Simulation summary

DFT (r2SCAN) run on Cu3Pd6Ta (space group P2_1/m) finished: n(Ta 5d) per atom summed over filled states = 3.6, Ta 5d-band center vs. E_F (occupied states) = -3.61 eV, n(Pd 4d) per atom summed over filled states = 9.3, Pd 4d-band center vs. E_F (occupied states) = -3.22 eV, n(Cu 3d) per atom summed over filled states = 9.8, Cu 3d-band center vs. E_F (occupied states) = -2.21 eV
DFT (r2SCAN) run on Zn5Rh6Mn (space group Cmmm) finished: n(Mn 3d) per atom summed over filled states = 5.5, Mn 3d-band center vs. E_F (occupied states) = -2.69 eV, n(Rh 4d) per atom summed over filled states = 8.7, Rh 4d-band center vs. E_F (occupied states) = -2.09 eV, n(Zn 3d) per atom summed over filled states = 10, Zn 3d-band center vs. E_F (occupied states) = -6.73 eV
DFT (r2SCAN) run on W2YbLiO8 (space group P2/c) finished: n(Yb 5d) per atom summed over filled states = 1.1, occupied Yb 5d band centre relative to the VBM = -3.29 eV, n(Yb 4f) per atom summed over filled states = 13, occupied Yb 4f band centre relative to the VBM = -1.22 eV, n(W 5d) per atom summed over filled states = 3.0, occupied W 5d band centre relative to the VBM = -4.13 eV
DFT (r2SCAN) run on Nb4GeB2P (space group P-6m2) finished: n(B 2p) per atom summed over filled states = 2.4, B 2p-band center vs. E_F (occupied states) = -2.99 eV, n(P 3p) per atom summed over filled states = 3.5, P 3p-band center vs. E_F (occupied states) = -3.90 eV
DFT (r2SCAN) run on HgNbZrC (space group P-3m1) finished: n(Zr 4d) per atom summed over filled states = 3.0, Zr 4d-band center vs. E_F (occupied states) = -2.37 eV, n(Nb 4d) per atom summed over filled states = 4.2, Nb 4d-band center vs. E_F (occupied states) = -2.82 eV, n(Hg 5d) per atom summed over filled states = 9.9, Hg 5d-band center vs. E_F (occupied states) = -7.36 eV
DFT (r2SCAN) run on Sn2Hf2Y2N (space group I4/mmm) finished: n(Y 4d) per atom summed over filled states = 2.1, Y 4d-band center vs. E_F (occupied states) = -2.11 eV, n(Hf 5d) per atom summed over filled states = 2.8, Hf 5d-band center vs. E_F (occupied states) = -2.86 eV, n(Sn 5s) per atom summed over filled states = 1.3, Sn 5s-band center vs. E_F (occupied states) = -8.05 eV
r2SCAN+rVV10 run on C7H12N2O2 (space group P-1) finished: n(N 2p) per atom summed over filled states = 3.9, occupied N 2p band centre relative to the VBM = -4.94 eV
DFT (r2SCAN) run on In3PdBa3 (space group C2/m) finished: n(In 5p) per atom summed over filled states = 2.6, In 5p-band center vs. E_F (occupied states) = -1.45 eV
DFT (r2SCAN) run on RuLa2Ra4SbO12 (space group R-3m) finished: n(La 5d) per atom summed over filled states = 1.4, occupied La 5d band centre relative to the VBM = -3.02 eV, n(La 4f) per atom summed over filled states = 0.3, occupied La 4f band centre relative to the VBM = -1.90 eV, n(Ru 4d) per atom summed over filled states = 5.5, occupied Ru 4d band centre relative to the VBM = -3.87 eV
r2SCAN+U+rVV10 run on C6H8FeKN3O10 (space group P2/c) finished: n(K 3p) per atom summed over filled states = 6.0, occupied K 3p band centre relative to the VBM = -12.38 eV, n(Fe 3d) per atom summed over filled states = 6.1, occupied Fe 3d band centre relative to the VBM = -3.61 eV, n(C 2p) per atom summed over filled states = 1.9, occupied C 2p band centre relative to the VBM = -7.19 eV
r2SCAN+U run on Sr2CrOsO6 (space group R-3) finished: n(Cr 3d) per atom summed over filled states = 4.1, occupied Cr 3d band centre relative to the VBM = -3.40 eV, n(Os 5d) per atom summed over filled states = 5.3, occupied Os 5d band centre relative to the VBM = -4.90 eV, n(O 2p) per atom summed over filled states = 5.1, occupied O 2p band centre relative to the VBM = -4.09 eV
DFT (r2SCAN) run on TaCu2Zn (space group P4/mmm) finished: n(Ta 5d) per atom summed over filled states = 4.3, Ta 5d-band center vs. E_F (occupied states) = -2.30 eV, n(Cu 3d) per atom summed over filled states = 9.7, Cu 3d-band center vs. E_F (occupied states) = -3.43 eV, n(Zn 3d) per atom summed over filled states = 10, Zn 3d-band center vs. E_F (occupied states) = -7.59 eV
DFT (r2SCAN) run on AgCrHfS4 (space group P2) finished: n(Ag 4d) per atom summed over filled states = 9.8, occupied Ag 4d band centre relative to the VBM = -3.35 eV, n(Cr 3d) per atom summed over filled states = 4.7, occupied Cr 3d band centre relative to the VBM = -2.24 eV, n(Hf 5d) per atom summed over filled states = 2.6, n(S 3p) per atom summed over filled states = 4.7
DFT (r2SCAN) run on AgCo2Ti2 (space group P4/mbm) finished: n(Ti 3d) per atom summed over filled states = 3.0, Ti 3d-band center vs. E_F (occupied states) = -1.97 eV, n(Co 3d) per atom summed over filled states = 7.9, Co 3d-band center vs. E_F (occupied states) = -1.85 eV, n(Ag 4d) per atom summed over filled states = 9.7, Ag 4d-band center vs. E_F (occupied states) = -5.26 eV
DFT (r2SCAN) run on Rh4YGe2 (space group Pnma) finished: n(Y 4d) per atom summed over filled states = 2.0, Y 4d-band center vs. E_F (occupied states) = -3.01 eV, n(Rh 4d) per atom summed over filled states = 8.4, Rh 4d-band center vs. E_F (occupied states) = -2.60 eV, n(Ge 4s) per atom summed over filled states = 1.3, Ge 4s-band center vs. E_F (occupied states) = -9.78 eV
r2SCAN+U+rVV10 run on LiMn3Al2O6(OH)6 (space group C2/m) finished: n(H 1s) per atom summed over filled states = 0.3, occupied H 1s band centre relative to the VBM = -6.97 eV
DFT (r2SCAN) run on skutterudite Os4NdSb12 finished: n(Sb 5p) per atom summed over filled states = 3.2, Sb 5p-band center vs. E_F (occupied states) = -2.87 eV
DFT (r2SCAN) run on BaSrCu2Se2F2 (space group P4mm) finished: n(Ba 5p) per atom summed over filled states = 5.9, occupied Ba 5p band centre relative to the VBM = -13.12 eV, n(Cu 3d) per atom summed over filled states = 9.8, occupied Cu 3d band centre relative to the VBM = -1.96 eV, n(Se 4p) per atom summed over filled states = 5.1, occupied Se 4p band centre relative to the VBM = -3.46 eV
r2SCAN+rVV10 run on ScTlCs2S4 (space group Fddd) finished: n(Cs 5p) per atom summed over filled states = 6.0, occupied Cs 5p band centre relative to the VBM = -7.40 eV, n(Tl 6s) per atom summed over filled states = 1.1, occupied Tl 6s band centre relative to the VBM = -6.29 eV, n(Tl 6p) per atom summed over filled states = 1.6, n(Sc 3d) per atom summed over filled states = 1.7
DFT (r2SCAN) run on Rh2BaAs2 (space group C2/c) finished: n(Ba 5p) per atom summed over filled states = 6.0, Ba 5p-band center vs. E_F (occupied states) = -13.89 eV, n(Rh 4d) per atom summed over filled states = 8.4, Rh 4d-band center vs. E_F (occupied states) = -2.91 eV, n(As 4s) per atom summed over filled states = 1.6, As 4s-band center vs. E_F (occupied states) = -11.79 eV
DFT (r2SCAN) run on Ir3RhCa2Ge4 (space group P-4m2) finished: n(Ge 4p) per atom summed over filled states = 2.9, Ge 4p-band center vs. E_F (occupied states) = -4.06 eV
r2SCAN+rVV10 run on UAc3K4S8 (space group R-3m) finished: n(K 3p) per atom summed over filled states = 6.0, occupied K 3p band centre relative to the VBM = -14.85 eV, n(Ac 6d) per atom summed over filled states = 1.8, n(Ac 5f) per atom summed over filled states = 0.4, occupied Ac 5f band centre relative to the VBM = -3.17 eV, n(U 6d) per atom summed over filled states = 1.9
r2SCAN+rVV10 run on SnInSe3 (space group P-31m) finished: n(In 5s) per atom summed over filled states = 1.0, occupied In 5s band centre relative to the VBM = -5.68 eV, n(In 5p) per atom summed over filled states = 1.6, n(Sn 5s) per atom summed over filled states = 1.3, occupied Sn 5s band centre relative to the VBM = -7.74 eV, n(Sn 5p) per atom summed over filled states = 2.2
DFT (r2SCAN) run on Ga4Cu2PdSr (space group R-3m) finished: n(Ga 4p) per atom summed over filled states = 2.4, Ga 4p-band center vs. E_F (occupied states) = -3.31 eV
r2SCAN+rVV10 run on HgBiKS3 (space group P2_1/m) finished: n(K 3p) per atom summed over filled states = 6.0, occupied K 3p band centre relative to the VBM = -13.02 eV, n(Bi 6s) per atom summed over filled states = 1.9, occupied Bi 6s band centre relative to the VBM = -9.81 eV, n(Bi 6p) per atom summed over filled states = 2.2, n(Hg 5d) per atom summed over filled states = 9.9
DFT (r2SCAN) run on κ-Mo4Hf9Si finished: n(Hf 5d) per atom summed over filled states = 2.9, Hf 5d-band center vs. E_F (occupied states) = -1.77 eV, n(Mo 4d) per atom summed over filled states = 5.3, Mo 4d-band center vs. E_F (occupied states) = -2.11 eV, n(Si 3p) per atom summed over filled states = 3.2, Si 3p-band center vs. E_F (occupied states) = -3.12 eV
r2SCAN+rVV10 run on CuFr2Sb (space group Cmcm) finished: n(Cu 3d) per atom summed over filled states = 9.8, occupied Cu 3d band centre relative to the VBM = -1.97 eV, n(Sb 5s) per atom summed over filled states = 1.7, occupied Sb 5s band centre relative to the VBM = -8.32 eV, n(Sb 5p) per atom summed over filled states = 4.6, occupied Sb 5p band centre relative to the VBM = -1.33 eV
DFT (r2SCAN) run on Y2Fe4RhB4 (space group Fmmm) finished: n(B 2p) per atom summed over filled states = 2.6, B 2p-band center vs. E_F (occupied states) = -3.60 eV
DFT (r2SCAN) run on Ga3ZnSc2 (space group P3m1) finished: n(Ga 4p) per atom summed over filled states = 2.6, Ga 4p-band center vs. E_F (occupied states) = -3.43 eV
DFT (r2SCAN) run on Ru2Ti3Hf (space group P4/mmm) finished: n(Hf 5d) per atom summed over filled states = 3.3, Hf 5d-band center vs. E_F (occupied states) = -1.38 eV, n(Ti 3d) per atom summed over filled states = 2.8, Ti 3d-band center vs. E_F (occupied states) = -2.04 eV, n(Ru 4d) per atom summed over filled states = 7.4, Ru 4d-band center vs. E_F (occupied states) = -2.87 eV
r2SCAN+rVV10 run on HfPu3Rb4S8 (space group R-3m) finished: n(Rb 4p) per atom summed over filled states = 6.0, Rb 4p-band center vs. E_F (occupied states) = -12.65 eV, n(Pu 6d) per atom summed over filled states = 1.9, n(Pu 5f) per atom summed over filled states = 5.4, Pu 5f-band center vs. E_F (occupied states) = -0.99 eV, n(Hf 5d) per atom summed over filled states = 2.5
DFT (r2SCAN) run on SnCuPd (space group I4mm) finished: n(Pd 4d) per atom summed over filled states = 9.4, Pd 4d-band center vs. E_F (occupied states) = -3.37 eV, n(Cu 3d) per atom summed over filled states = 9.8, Cu 3d-band center vs. E_F (occupied states) = -2.95 eV, n(Sn 5s) per atom summed over filled states = 1.5, Sn 5s-band center vs. E_F (occupied states) = -7.72 eV